At the r²SCAN+rVV10 level, lithium orthotantalate (001) on indium phosphide (110), lattice match 2 shows an ideal work of separation (W_sep) of 0.544 J/m², a minimum atom–atom distance between film and substrate of 2.12 Å and an interface dipole Δ of -0.371 eV.
At the r²SCAN+rVV10 level, gold(111) on hexagonal molybdenum disulfide (0001) (remark: this method failed a lab check: work of separation) shows an ideal work of separation (W_sep) of 0.611 J/m².
According to r²SCAN+rVV10, R-3m RbDyO2(0001) on R3m InSe(0001) has an ideal work of separation (W_sep) of 0.293 J/m², a minimum atom–atom distance between film and substrate of 3.62 Å and an interface dipole Δ of -2.60 eV.
According to r²SCAN+rVV10, Pmc21 AlGaN2(100) [wurtzite (11-20)] on Pbcn MgNb2O6(100) has an ideal work of separation (W_sep) of 1.77 J/m², a minimum atom–atom distance between film and substrate of 1.97 Å and an interface dipole Δ of 2.79 eV.
According to r²SCAN+rVV10, iron diarsenide (001) on copper gallium sulfide (101) has an ideal work of separation (W_sep) of 1.27 J/m², a minimum atom–atom distance between film and substrate of 2.21 Å and an interface dipole Δ of -0.684 eV.
According to r²SCAN+rVV10, R-3c AlF3(01-12) on P63/mmc InSe(0001) has an ideal work of separation (W_sep) of 0.193 J/m², a minimum atom–atom distance between film and substrate of 3.00 Å and an interface dipole Δ of 0.176 eV.
According to r²SCAN+rVV10, Immm Na2PtO2(011) on P42/nmc HfO2(101) has an ideal work of separation (W_sep) of 0.751 J/m², a minimum atom–atom distance between film and substrate of 2.08 Å and an interface dipole Δ of -2.05 eV.
According to r²SCAN+rVV10, rhenium(0001) on cubic strontium zirconate (110) (remark: this method failed a lab check: work of separation) has an ideal work of separation (W_sep) of 1.77 J/m².
According to r²SCAN+rVV10, vanadium(110) on PdHg(111) has an ideal work of separation (W_sep) of 3.74 J/m², a minimum atom–atom distance between film and substrate of 2.44 Å and a contact potential difference (CPD) of 0.443 eV.
At the r²SCAN+rVV10 level, chromium aluminum carbide (0001) on palladium(111) shows an ideal work of separation (W_sep) of 5.82 J/m², a minimum atom–atom distance between film and substrate of 2.53 Å and a contact potential difference (CPD) of -0.850 eV.
According to r²SCAN+rVV10, cubic tantalum nitride (100) on yttrium diboride (10-11) has an ideal work of separation (W_sep) of 2.53 J/m², a minimum atom–atom distance between film and substrate of 2.10 Å and a contact potential difference (CPD) of -0.180 eV.
According to r²SCAN+rVV10, Al(001) on YOF(0001) (rhombohedral oxyfluoride structure) (remark: this method failed a lab check: a work of adhesion's change between two substrates) has a separation work of 0.330 J/m², a work of adhesion Wad (at most 2γ_metal) of 0.326 J/m² and a Young–Dupré contact angle of 137 °.
At the r²SCAN+rVV10 level, tin(100) on NdHg(100), lattice match 3 shows an ideal work of separation (W_sep) of 2.26 J/m², a minimum atom–atom distance between film and substrate of 3.05 Å and a contact potential difference (CPD) of 0.892 eV.
At the r²SCAN+rVV10 level, P212121 KAs(010) on F-43m InP(110) shows an ideal work of separation (W_sep) of 0.500 J/m², a minimum atom–atom distance between film and substrate of 2.78 Å and an interface dipole Δ of -2.33 eV.
At the r²SCAN+rVV10 level, F-43m AlSb(110) on P3121 BaZnO2(10-10) shows an ideal work of separation (W_sep) of 1.84 J/m², a minimum atom–atom distance between film and substrate of 1.73 Å and an interface dipole Δ of 2.50 eV.
According to r²SCAN+rVV10, cadmium germanium arsenide (110) on indium phosphide (110) has an ideal work of separation (W_sep) of 1.48 J/m², a minimum atom–atom distance between film and substrate of 2.37 Å and an interface dipole Δ of -0.0109 eV.
According to r²SCAN+rVV10, thorium mononitride (100) on copper(111), lattice match 2 has an ideal work of separation (W_sep) of 2.42 J/m², a minimum atom–atom distance between film and substrate of 2.86 Å and a contact potential difference (CPD) of -2.49 eV.
At the r²SCAN+rVV10 level, BaAgSb(10-12) on tin dioxide (100) shows an ideal work of separation (W_sep) of 1.21 J/m², a minimum atom–atom distance between film and substrate of 2.40 Å and an interface dipole Δ of -2.28 eV.
According to r²SCAN+rVV10, yttrium monosilicide (010) on NbRu(111), lattice match 2 has an ideal work of separation (W_sep) of 3.45 J/m², a minimum atom–atom distance between film and substrate of 2.45 Å and a contact potential difference (CPD) of -1.95 eV.
According to r²SCAN+rVV10, Pnma LaGaO3(100) on Pnnm CaBr2(010) has an ideal work of separation (W_sep) of 0.857 J/m², a minimum atom–atom distance between film and substrate of 2.24 Å and an interface dipole Δ of -1.33 eV.
At the r²SCAN+rVV10 level, Pm-3m TmTl(100) on Cmce CoGe2(110) shows an ideal work of separation (W_sep) of 3.44 J/m², a minimum atom–atom distance between film and substrate of 2.53 Å and a contact potential difference (CPD) of -1.23 eV.
According to r²SCAN+rVV10, Hf5Si3(10-10) on indium(001) has an ideal work of separation (W_sep) of 2.67 J/m², a minimum atom–atom distance between film and substrate of 2.67 Å and a contact potential difference (CPD) of -0.335 eV.
At the r²SCAN+rVV10 level, lithium(100) on titanium digermanide (111) shows an ideal work of separation (W_sep) of 2.10 J/m², a minimum atom–atom distance between film and substrate of 2.47 Å and a contact potential difference (CPD) of -1.40 eV.
According to r²SCAN+rVV10, SrNbO3(010) on gold(110), lattice match 4 has an ideal work of separation (W_sep) of 1.90 J/m², a minimum atom–atom distance between film and substrate of 2.81 Å and a contact potential difference (CPD) of -2.60 eV.